{"compound": "monoclinic Y2Ag2Zn3", "space_group": "C2/m", "method": "DFT (r2SCAN)", "number of 4d electrons per yttrium atom in filled states": 2.5, "occupied Y 4d band center relative to the Fermi level [eV]": -1.94, "number of 4d electrons per silver atom in filled states": 9.8, "occupied Ag 4d band center relative to the Fermi level [eV]": -5.34, "number of 3d electrons per zinc atom in filled states": 10, "occupied Zn 3d band center relative to the Fermi level [eV]": -7.42}